First-principles data

At the r²SCAN level, Au on Cu's site at the coherent twin boundary on (111) in Cu (Fm-3m) (remark: this method missed its lab check) shows a change in fault energy per 1% of sites, estimated for a dilute random solid solution of -0.2 mJ/m². At the r²SCAN level, substitutional Mo solute on the Ru site at a coherent (111) twin boundary in Ru (ruthenium) (Fm-3m) (remark: this method missed its lab check; the reference site may not be converged) shows a change in fault energy per 1% of sites, estimated for a dilute random solid solution of -8.6 mJ/m².